Calculated properties

Calculations on an In atom (bonded to 6 O; 3.01 Å from the defect) at interstitial H (charge -1; as H on metal; nearest metals In at 1.8 Å, In at 2.6 Å, In at 2.9 Å, In at 3.0 Å and In at 3.1 Å) in amorphous In-Ga-Zn oxide (In:Ga:Zn = 10:1:1) with r2SCAN (remark: such values missed their lab check, which had only other elements; a learned potential made the glass; the structure isn't a minimum in HSE06; usually not the lowest form at this charge) yield a ¹¹⁵In NQCC (C_Q) of 221 MHz and a quadrupolar asymmetry parameter ηQ of 0.80. With LAK on r2SCAN geometries, we obtain for an In atom (bonded to 5 O at 2.02 to 2.30 Å) in amorphous indium-gallium oxide (2:1 In:Ga) (quenched, defect-free, sample ID 4) (remark: such values missed their lab check, which had only other elements; a learned potential made the glass) a ¹¹⁵In NQCC (C_Q) of -339 MHz. With r2SCAN, we obtain for an In atom (neighbours O at 2.02, 2.27, 2.27 and 2.30 Å; H at 1.77 Å; nearest metal In at 3.01 Å; 1.77 Å from the defect) at an O vacancy holding one H (charge -1; as H on metal; the missing O was bonded to 3 In and 1 Zn; nearest metals In at 1.8 Å, In at 2.3 Å, Zn at 2.7 Å, In at 3.7 Å and In at 3.8 Å) in amorphous In-Zn oxide (In:Zn = 2:1) (remark: such values missed their lab check, which had only other elements; a learned potential made the glass; it may ionize in a larger cell; metals trap two of the electrons, and in HSE06 such forms are almost never as stable as charge +1) a ¹¹⁵In NQCC (C_Q) of -438 MHz and a quadrupolar asymmetry parameter ηQ of 0.29. Calculations on an In atom (bonded to 5 O and 1 H; to 6 O without the defect; 1.90 Å from the defect) at an O vacancy holding one H (charge +1; as H on metal; the missing O was bonded to 2 In and 1 Zn; nearest metals Zn at 1.9 Å, In at 2.2 Å, In at 2.6 Å, Zn at 2.7 Å and In at 3.3 Å) in amorphous In-Zn oxide (In:Zn = 5:1) with HSE06 on r2SCAN geometries (remark: such values missed their lab check, which had only other elements; a learned potential made the glass; includes a lasting rearrangement of the glass) yield a ¹¹⁵In NQCC (C_Q) of -197 MHz.